DFT results

gas-phase dissociative electron attachment e⁻ + IrCp(chd) → Ir(chd)⁻ + Cp, chd: 1,3-cyclohexadiene by r²SCAN-D4//ωB97X-D3(BJ) (remark: not checked against measurements) -> 0 K thermochemical threshold energy 4.48 eV
gas-phase ion-pair formation e⁻ + NHEt → NEt⁺ (rearranged) + H⁻ + e⁻, parent molecule: ethylaminyl radical by CCSD(T)//ωB97X-D3(BJ) (remark: not checked against measurements) -> 0 K thermochemical threshold energy 9.86 eV
the gas-phase dissociative electron attachment e⁻ + Sb(SiMe3)2 → Sb(SiMe3)⁻ + SiMe3 by B2GP-PLYP-D3(BJ)//ωB97X-D3(BJ) (remark: not checked against measurements) -> 0 K thermochemical threshold energy 1.11 eV
electron-induced ion-pair dissociation of gaseous AlH3(NH3) into NH3⁺ and AlH3⁻ by r²SCAN-D4//ωB97X-D3(BJ) (remark: not checked against measurements) -> 0 K thermochemical threshold energy 10.56 eV
electron-impact cracking of TiF2(OH)2 gas to TiF2(OH)⁺ + OH + 2e⁻ by PBE0-D3(BJ)//ωB97X-D3(BJ) (remark: not checked against measurements) -> 0 K thermochemical threshold energy 13.03 eV
gas-phase ion-pair formation e⁻ + CH2FCH=CH2 → allyl⁺ + F⁻ + e⁻, parent molecule: 3-fluoropropene, allyl: allyl radical by B2GP-PLYP-D3(BJ)//ωB97X-D3(BJ) (remark: not checked against measurements) -> 0 K thermochemical threshold energy 8.71 eV
dissociative ionization of gaseous SiH2F2 into SiH2F + F⁺ + 2 e⁻ by electron impact by r²SCAN-D4//ωB97X-D3(BJ) (remark: not checked against measurements) -> 0 K thermochemical threshold energy 24.17 eV
dissociative ionization of gas-phase NFCl by electron impact to give NF⁺ + Cl + 2e⁻ by PBE0-D3(BJ)//ωB97X-D3(BJ) (remark: not checked against measurements) -> 0 K thermochemical threshold energy 14.46 eV
dissociative electron attachment to gas-phase CoI2 yielding I⁻ and CoI by ωB97M-V//ωB97X-D3(BJ) (remark: not checked against measurements) -> 0 K thermochemical threshold energy -0.18 eV
gas-phase dissociative ionization e⁻ + RhMeCl → RhMe + Cl⁺ + 2 e⁻ by ωB97M-V//ωB97X-D3(BJ) (remark: not checked against measurements; a ground state's spin is unsure) -> 0 K thermochemical threshold energy 16.33 eV
gas-phase dissociative electron attachment e⁻ + acac → CH3C(O)CHCO⁻ + CH3, parent molecule: the neutral radical of the acetylacetonato ligand by r²SCAN-D4//ωB97X-D3(BJ) (remark: not checked against measurements) -> 0 K thermochemical threshold energy 0.25 eV
polar dissociation of an isolated TaOBr molecule to TaBr⁺ and O⁻ by electron impact by ωB97M-V//ωB97X-D3(BJ) (remark: not checked against measurements; a ground state's spin is unsure) -> 0 K thermochemical threshold energy 13.77 eV